[r2SCAN+rVV10] Cs2LiAlF6 (P-3m1): density = 4.30 g/cm³, energy above competing phases = -12 meV/atom, cohesive energy = 4.73 eV/atom
[r²SCAN] TiNbCN (P4/mmm): density = 6.63 g/cm³, energy above competing phases = 67 meV/atom, cohesive energy = 7.10 eV/atom, states at Fermi level = 0.38 per eV per atom